First-principles data

| Formula | Symmetry | Functional | Result |
|---|---|---|---|
| LaOS | Cmce | r²SCAN | modulus of rigidity (G) 43 GPa; elastic modulus 111 GPa |
| AlZnSbTe | Pmn2$_{1}$ | G0W0 with spin-orbit coupling | calculated VBM–CBM gap 2.2 eV |